Calculated properties

Compound & Symmetry & Case & Functional & r2SCAN E$_{ads}$(CH$_4$, molecular) [eV] \\
\hline
LiThB$_4$C$_4$ & #128 & (001) surface & r²SCAN & -0.24 \\
MgB$_2$C$_2$ & #17 & (001) surface & r²SCAN & -0.32 \\
TaVNi & #63 & (010) surface & r²SCAN & -0.18 \\
Sr2Ga & Pnma & (001) surface & r²SCAN & -0.12 \\
Cr$_3$Nb$_9$S$_{16}$ & #174 & (10-10) surface & r²SCAN & -0.31 \\
PrRhGe$_2$ & #63 & (111) surface & r²SCAN & -0.21 \\
InP & #136 & (100) surface & r²SCAN & -0.08 \\
TmRh2Ge2 & I4/mmm & (001) surface & r²SCAN & -0.18 \\